Computed values

r2SCAN predicts that the (30-31) surface of Ni3InSn2 [P6/mmm] (no spin) has a work function Φ of 4.53 eV.

r2SCAN predicts that the (101) surface of PuPd$_8$ [I4/mmm] has a work function Φ of 4.62 eV.